PBEsol run on C2Na2Pd in P-3m1 finished: lowest zone-centre optic mode frequency (negative when imaginary) = 87.28 cm^-1, average lattice thermal conductivity at 300 K = 5.365 W/(m K), lattice contribution to the thermal conductivity normal to the c axis at 300 K = 1.812 W/(m K), lattice thermal conductivity parallel to c (300 K) = 12.47 W/(m K), average lattice thermal conductivity of the isotopically pure crystal at 300 K = 5.452 W/(m K)
PBEsol run on CdMgSSe in Cm finished: lowest zone-centre optic mode frequency (negative when imaginary) = 36.79 cm^-1
PBEsol run on ZnCdSSe in Cm, -0.5% biaxial strain in the (001) plane finished: lowest zone-centre optic mode frequency (negative when imaginary) = 39.58 cm^-1
PET-OMat-S (machine-learned potential) run on Ni6InSb in P-6m2 finished: lowest zone-centre optic mode frequency (negative when imaginary) = 87.09 cm^-1
r2SCAN run on Hg3Mg3S4Se2 in Cm finished: lowest zone-centre optic mode frequency (negative when imaginary) = 24.12 cm^-1
r2SCAN+D3(BJ)-ATM run on YGaAl2N4 in Pmm2, +3.6% uniaxial strain along [010], other dimensions held finished: lowest zone-centre optic mode frequency (negative when imaginary) = 132.2 cm^-1, average electronic part of the relative permittivity = 5.468, orientationally averaged refractive index in the long-wavelength limit = 2.338
PBEsol run on Ag2Cu3Pt in P-6m2 finished: lowest zone-centre optic mode frequency (negative when imaginary) = 41.06 cm^-1
PBEsol run on ordered Cs2CdSn0.5Si0.5 in Amm2 finished: lowest zone-centre optic mode frequency (negative when imaginary) = 31.66 cm^-1
HSE06 run on SnGeO4 in Pmmm, +3% uniaxial strain along [100] finished: lowest zone-centre optic mode frequency (negative when imaginary) = 97.57 cm^-1
PBEsol run on TiNbPd2 in P4/mmm finished: lowest zone-centre optic mode frequency (negative when imaginary) = 114.3 cm^-1
PBEsol run on LaIrGe2Si in I4mm finished: lowest zone-centre optic mode frequency (negative when imaginary) = 101.5 cm^-1, e-ph resistivity at 300 K (I ∥ ab) = 24.80 uOhm cm, ρ_c (phonon-limited, 300 K) = 19.19 uOhm cm, electron-phonon interaction constant lambda = 0.352, mean free path of electrons at 300 K = 8.909 nm
r2SCAN run on Ru3Ti2Y in P4/mmm finished: lowest zone-centre optic mode frequency (negative when imaginary) = 88.44 cm^-1
PBEsol run on GePbSi6 in Cm finished: lowest zone-centre optic mode frequency (negative when imaginary) = 41.11 cm^-1
rVV10 run on Se8Te3W in R-3m, at a pressure of 2 GPa finished: lowest zone-centre optic mode frequency (negative when imaginary) = 44.55 cm^-1
r2SCAN run on I4InK2Na in P2/m, uniaxially strained by +1.5% along [010], zero transverse strain finished: lowest zone-centre optic mode frequency (negative when imaginary) = 27.58 cm^-1, average electronic part of the relative permittivity = 3.438, orientationally averaged refractive index in the long-wavelength limit = 1.854
r2SCAN run on Mn3Co4Ge in I4/mmm, +1.6% biaxial strain in the (100) plane finished: lowest zone-centre optic mode frequency (negative when imaginary) = 167.8 cm^-1